First-principles data

Crystal & Space group & Case & Theory & Remark & Result & expt. \\
\hline
CdPb$_{2}$SeTe$_{2}$ & I4/mmm & - & AM05 & - & mean density of states in a window of roughly ±0.2 eV centred on E$_{F}$ 0.124 states/eV per atom & - \\
AgHfSiAs & P4/nmm & - & DFT-LDA & - & mean density of states in a window of roughly ±0.2 eV centred on E$_{F}$ 0.214 states/eV per atom & - \\
Cu$_{2}$RhTi & I4/mmm & -1.5% strain applied along the [100] axis & LDA (VWN) & - & mean density of states in a window of roughly ±0.2 eV centred on E$_{F}$ 0.411 states/eV per atom; mean Fermi speed 3.832 10⁵ m/s & - \\
Ti5Rh4Pt & P4/mmm & - & r2SCAN+rVV10 & - & mean density of states in a window of roughly ±0.2 eV centred on E$_{F}$ 1.066 states/eV per atom & - \\
Y2Fe3RuGe4 & C222 & - & vdW-DF-C09 & - & mean density of states in a window of roughly ±0.2 eV centred on E$_{F}$ 0.909 states/eV per atom; spin polarization near E$_{F}$ -41.06 %; largest atomic spin magnetic moment 0.908 Bohr magnetons & - \\
Au$_{2}$Mg$_{2}$Ca & I4/mmm & keeping the BaMg$_{2}$Au$_{2}$ lattice & GGA-PBEsol & - & mean density of states in a window of roughly ±0.2 eV centred on E$_{F}$ 0.440 states/eV per atom & - \\
CoNi3 & I4/mmm & - & DFT-LDA & - & mean density of states in a window of roughly ±0.2 eV centred on E$_{F}$ 1.228 states/eV per atom; mean Fermi speed 2.646 10⁵ m/s; spin polarization near E$_{F}$ -72.46 %; G$_{H}$ 126.7 GPa; modulus of elasticity (Hill average) 326.8 GPa; elastic stiffness c11 361.7 GPa & - \\
MnCrV$_{4}$ & P4/mmm & -1.2% (100) biaxial strain & GGA-PBEsol & - & mean density of states in a window of roughly ±0.2 eV centred on E$_{F}$ 0.840 states/eV per atom; strain energy 4.616 meV per atom; average in-plane normal stress (+ tensile, − compressive) -5.087 GPa & - \\
TlBiS & C2/m & - & r2SCAN+D3(BJ) & - & mean density of states in a window of roughly ±0.2 eV centred on E$_{F}$ 0.351 states/eV per atom & - \\
Co$_{2}$CrGe & P4/mmm & at 4 gigapascals & GGA-PBEsol & - & mean density of states in a window of roughly ±0.2 eV centred on E$_{F}$ 0.489 states/eV per atom; mean Fermi speed 2.469 10⁵ m/s; spin polarization near E$_{F}$ 87.81 %; largest atomic spin magnetic moment 2.054 Bohr magnetons & - \\
NiBa$_{4}$P & P2/m & - & r²SCAN & - & mean density of states in a window of roughly ±0.2 eV centred on E$_{F}$ 0.642 states/eV per atom & - \\
B$_{4}$P$_{2}$NSb & P3m1 & - & HSE & - & mean density of states in a window of roughly ±0.2 eV centred on E$_{F}$ 0.103 states/eV per atom & - \\
SnWS$_{2}$Se$_{2}$ & R3m & at 3 gigapascals & MS-B86bl & - & mean density of states in a window of roughly ±0.2 eV centred on E$_{F}$ 0.155 states/eV per atom & - \\
Ag$_{2}$SrSi$_{2}$ & I4/mmm & - & optB88-vdW & - & mean density of states in a window of roughly ±0.2 eV centred on E$_{F}$ 0.296 states/eV per atom & - \\
Pd$_{2}$AgY$_{3}$Si$_{2}$Ge & Amm2 & +3% strain along the [100] axis, no transverse cell relaxation & OFR2 & - & mean density of states in a window of roughly ±0.2 eV centred on E$_{F}$ 0.572 states/eV per atom & - \\
Co$_{3}$Ru$_{7}$ & P$\bar{6}$m2 & - & DFT-LDA & - & mean density of states in a window of roughly ±0.2 eV centred on E$_{F}$ 1.063 states/eV per atom; spin polarization near E$_{F}$ 0.89 %; largest atomic spin magnetic moment 0.878 Bohr magnetons & - \\
WOCl$_{2}$ & C2/m & at 1.5 gigapascals & HSE & - & mean density of states in a window of roughly ±0.2 eV centred on E$_{F}$ 0.173 states/eV per atom & - \\
Al$_{3}$Cd$_{4}$MgBa$_{2}$ & P$\bar{4}$m2 & - & LAK & - & mean density of states in a window of roughly ±0.2 eV centred on E$_{F}$ 0.571 states/eV per atom & - \\
MoZr$_{2}$Si$_{2}$ & P4/mbm & - & r²SCAN & - & mean density of states in a window of roughly ±0.2 eV centred on E$_{F}$ 0.341 states/eV per atom & - \\
PdCoNiAuIn6 & Pm & - & DFT-LDA & - & mean density of states in a window of roughly ±0.2 eV centred on E$_{F}$ 0.368 states/eV per atom & - \\
Bi$_{3}$S$_{4}$ & R$\bar{3}$m & - & r2SCAN+rVV10 & - & mean density of states in a window of roughly ±0.2 eV centred on E$_{F}$ 0.334 states/eV per atom; elastic stiffness c11 51.97 GPa; elastic stiffness c12 75.07 GPa; elastic stiffness c13 27.02 GPa; elastic stiffness c33 35.02 GPa; elastic stiffness c44 17.99 GPa & - \\
SrO$_{4}$ & P2/m & keeping the CaO$_{4}$ lattice & r2SCAN-L & - & mean density of states in a window of roughly ±0.2 eV centred on E$_{F}$ 0.982 states/eV per atom & - \\
CoFe$_{7}$ & R$\bar{3}$m & - & GGA-PBEsol & - & mean density of states in a window of roughly ±0.2 eV centred on E$_{F}$ 0.878 states/eV per atom; spin polarization near E$_{F}$ 34.90 %; largest atomic spin magnetic moment 2.450 Bohr magnetons & - \\
Ga$_{2}$Hf$_{4}$GeC & P$\bar{3}$m1 & keeping the Ti$_{4}$Ga$_{2}$GeC lattice & GGA-PBEsol & - & mean density of states in a window of roughly ±0.2 eV centred on E$_{F}$ 0.497 states/eV per atom & - \\
ZnNiCoTi & F$\bar{4}$3m & - & GAM & - & mean density of states in a window of roughly ±0.2 eV centred on E$_{F}$ 0.934 states/eV per atom; mean Fermi speed 2.589 10⁵ m/s & - \\
ScPt5As & P4/mmm & - & HSE & - & mean density of states in a window of roughly ±0.2 eV centred on E$_{F}$ 0.110 states/eV per atom; G$_{H}$ 85.46 GPa; modulus of elasticity (Hill average) 226.2 GPa; elastic stiffness c11 314.8 GPa; elastic stiffness c12 173.8 GPa; elastic stiffness c13 154.5 GPa & - \\
TiCo4Cu & F-43m & - & TM & doubtful & mean density of states in a window of roughly ±0.2 eV centred on E$_{F}$ 1.135 states/eV per atom; spin polarization near E$_{F}$ -61.23 %; largest atomic spin magnetic moment 1.316 Bohr magnetons & - \\
CrSb2Se6 & R3 & - & DFT-LDA & - & mean density of states in a window of roughly ±0.2 eV centred on E$_{F}$ 0.330 states/eV per atom; spin polarization near E$_{F}$ -9.67 %; largest atomic spin magnetic moment 2.678 Bohr magnetons & - \\
YMg & Pm$\bar{3}$m & keeping the MgLa lattice & DFT-LDA & - & mean density of states in a window of roughly ±0.2 eV centred on E$_{F}$ 1.349 states/eV per atom; mean Fermi speed 2.753 10⁵ m/s; G$_{H}$ 17.06 GPa; modulus of elasticity (Hill average) 42.97 GPa; elastic stiffness c11 38.26 GPa; elastic stiffness c12 25.58 GPa & unstrained YMg (Pm-3m): shear modulus 26.8 GPa (Voigt average from measured stiffnesses), C11 53.3 GPa, C12 36.4 GPa \\
Pb$_{2}$Y & I4$_{1}$/amd & - & r2SCAN+SOC & - & mean density of states in a window of roughly ±0.2 eV centred on E$_{F}$ 0.638 states/eV per atom & - \\
Pd$_{5}$SrGe$_{2}$ & Immm & at 9 gigapascals & GGA-PBEsol & - & mean density of states in a window of roughly ±0.2 eV centred on E$_{F}$ 0.368 states/eV per atom & - \\
U2Pt2Sn & P4/mbm & +4.5% shear strain between [100] and [001] & optPBE-vdW & - & mean density of states in a window of roughly ±0.2 eV centred on E$_{F}$ 2.339 states/eV per atom; spin polarization near E$_{F}$ 71.31 %; largest atomic spin magnetic moment 1.840 Bohr magnetons & - \\